DFT results

bare GaAs(110) following fluorine adsorption, 13.3 × 10¹⁴ cm⁻² F added, surface area of 1.35 nm² per cell by r2SCAN+rVV10 (remark: a rebuilt layer, which a real surface needn't reach) => mean Bader charge before the modification (surface Ga bonded to 1 F of the added atoms) 0.73 e, mean Bader charge after the modification (surface Ga bonded to 1 F of the added atoms) 1.04 e, mean length of the intact back bonds to As before the modification (surface Ga bonded to 1 F of the added atoms) 2.460 Å, mean length of the intact back bonds to As after the modification (surface Ga bonded to 1 F of the added atoms) 2.445 Å
initially bare tetragonal SrTiO3(001), TiO2-ended, after replacing 7.4 O per nm² by 2 F each, 1.21 nm² cell by r2SCAN+rVV10 (remark: a rebuilt layer, which a real surface needn't reach; the slab may be too thin) => mean Bader charge before the modification (lifted surface Sr bonded to 5 F of the added atoms) 1.62 e, mean Bader charge after the modification (lifted surface Sr bonded to 5 F of the added atoms) 1.75 e, mean length of the intact back bonds to O before the modification (lifted surface Sr bonded to 5 F of the added atoms) 2.662 Å, mean length of the intact back bonds to O after the modification (lifted surface Sr bonded to 5 F of the added atoms) 3.142 Å
initially unpassivated 4H-SiC(11-20) with 14.9 nm⁻² adsorbed Cl, surface area of 1.07 nm² per cell by r2SCAN+rVV10 (remark: a rebuilt layer, which a real surface needn't reach) => mean Bader charge before the modification (lifted surface Si bonded to 3 Cl of the added atoms) 2.76 e, mean Bader charge after the modification (lifted surface Si bonded to 3 Cl of the added atoms) 3.05 e, mean length of the intact back bonds to C before the modification (lifted surface Si bonded to 3 Cl of the added atoms) 1.764 Å, mean length of the intact back bonds to C after the modification (lifted surface Si bonded to 3 Cl of the added atoms) 1.787 Å
a rearranged form of bare monoclinic HfO2(001), after adsorbing 8.5 HBr per nm², 1.05 nm² cell by r2SCAN+rVV10 (remark: a rebuilt layer, which a real surface needn't reach) => mean Bader charge before the modification (lifted surface Hf bonded to 3 Br of the added atoms) 2.63 e, mean Bader charge after the modification (lifted surface Hf bonded to 3 Br of the added atoms) 2.44 e
(2×1) Ge(100) with H on every dimer atom, one each, after 1.6 nm⁻² of the H is displaced by Br, surface area of 1.28 nm² per cell by r2SCAN+rVV10 => mean Bader charge before the modification (surface Ge bonded to 1 Br of the added atoms) 0.31 e, mean Bader charge after the modification (surface Ge bonded to 1 Br of the added atoms) 0.37 e, mean length of the intact back bonds to Ge before the modification (surface Ge bonded to 1 Br of the added atoms) 2.463 Å, mean length of the intact back bonds to Ge after the modification (surface Ge bonded to 1 Br of the added atoms) 2.469 Å
asymmetric-dimer Si₀.₅Ge₀.₅(100)-p(2×2) dosed from the pristine state to 8.2 adsorbed Cl per nm², surface area of 1.23 nm² per cell by r2SCAN+rVV10 (remark: a rebuilt layer, which a real surface needn't reach; one random arrangement of the alloy) => mean Bader charge before the modification (lifted surface Si bonded to 2 Cl of the added atoms) 0.12 e, mean Bader charge after the modification (lifted surface Si bonded to 2 Cl of the added atoms) 1.59 e
rearranged bare C54-TiSi₂(001) carrying 11.5 adsorbed O per nm², surface area of 1.57 nm² per cell by r2SCAN+rVV10 (remark: a rebuilt layer, which a real surface needn't reach; r2SCAN+rVV10's magnetism here may be an artefact) => mean Bader charge before the modification (surface Si bonded to 1 O of the added atoms) -0.56 e, mean Bader charge after the modification (surface Si bonded to 1 O of the added atoms) 0.41 e, mean length of the intact back bonds to Si, Ti before the modification (surface Si bonded to 1 O of the added atoms) 2.585 Å, mean length of the intact back bonds to Si, Ti after the modification (surface Si bonded to 1 O of the added atoms) 2.682 Å
Br/Rh(111) with 5.4 Br atoms nm⁻² adsorbed on the originally clean surface, surface area of 0.75 nm² per cell by r2SCAN+rVV10 (remark: r2SCAN+rVV10's magnetism here may be an artefact) => mean Bader charge before the modification (surface Rh bonded to 1 Br of the added atoms) -0.05 e, mean Bader charge after the modification (surface Rh bonded to 1 Br of the added atoms) 0.07 e, mean length of the intact back bonds to Rh before the modification (surface Rh bonded to 1 Br of the added atoms) 2.668 Å, mean length of the intact back bonds to Rh after the modification (surface Rh bonded to 1 Br of the added atoms) 2.668 Å